| compound | case | functional | remark | result |
|---|---|---|---|---|
| amorphous SiO2 with 4.1 OH per nm² | band of the Si-Cl stretch of Cl bonded to Si (mixed with the skeletal bend at SiH bonded to Cl and two O; one mode per cell) at the reacting site after the step O-SiHCl2* + H2O → O-SiHCl(OH)* + HCl (earlier: SiHCl3 binds at O-H and loses Cl as HCl), 1.5 nm² cell | r²SCAN+rVV10 | one small patch, and a learned potential made the glass; the product may have lower forms | mean internuclear distance r of the bonds taking part in the stretch 2.068 Å; axial component of the bond's Cartesian interatomic force constant 12.6 eV/Å² |
| H/Si(100)-(2×1) at 1 ML coverage (one H on each dimerized Si) | band of the antisymmetric C-H stretch of CH3 bonded to C (2 modes per cell) at the reacting site after the step Si-H* + Si(nPr)Cl3 → Si-Si(nPr)Cl2* + HCl, simulation cell of 1.2 nm² | r²SCAN+rVV10 | the product may have lower forms | mean internuclear distance r of the bonds taking part in the stretch 1.094 Å; axial component of the bond's Cartesian interatomic force constant 29.7 eV/Å² |
| β-Si3N4(0001) (NH2: 6.0 nm⁻², NH: 6.0 nm⁻²) | band of the antisymmetric C-H stretch of CH3 bonded to N (the higher in wavenumber of 2 such; 3 modes per cell) at the reacting site after the step N-H* + Hf(NMe2)4 → N-Hf(NMe2)3* + HNMe2, simulation cell of 1.5 nm² | PBEsol | the product may have lower forms | mean internuclear distance r of the bonds taking part in the stretch 1.104 Å |
| otherwise H-covered Ge(110) | band of the Si-H stretch of SiH bonded to Ge (mixed with the Ge-H stretch of GeH bonded to three Ge; one mode per cell) at the reacting site after the step SiH3* → SiH* + H2(g) (at two bonded surface atoms (Ge-SiH3 and Ge-H)), 1.4 nm² cell | r²SCAN+rVV10 | the product may have lower forms | mean internuclear distance r of the bonds taking part in the stretch 1.513 Å; axial component of the bond's Cartesian interatomic force constant 14.8 eV/Å²; assigned motion's contribution to the vibrational band 73 % |
| hydroxylated α-Al2O3(0001) with a bridging OH density of 15.3 nm⁻² | band of the antisymmetric Mo-O stretch of O bonded to two Al and Mo (mixed with the bend of OH bonded to two Al; skeletal bend at Al bonded to six O; one mode per cell) at the reacting site after the step O-H* + O-MoF5* → (O)2MoF4* + HF (earlier: MoF6 binds at O-H and loses F as HF), simulation cell of 1.4 nm² | PBEsol | the product may have lower forms | mean internuclear distance r of the bonds taking part in the stretch 1.849 Å |
| hydroxylated (-111)-oriented monoclinic HfO2 surface with 2.3 × 10¹⁴ terminal and 2.3 × 10¹⁴ bridging OH per cm² | band of the antisymmetric Hf-O stretch of O bonded to three Hf (mixed with the skeletal bend at Hf bonded to seven O; antisymmetric Hf-O stretch of O bonded to two Hf; one mode per cell) at the reacting site after the step (O)2HfCl2* + H2O → (O)2HfCl(OH)* + HCl (earlier: HfCl4 binds at O-H and loses Cl as HCl, then the grafted group loses Cl as HCl to another O-H), simulation cell of 1.3 nm² | PBEsol | the product may have lower forms | mean internuclear distance r of the bonds taking part in the stretch 1.957 Å |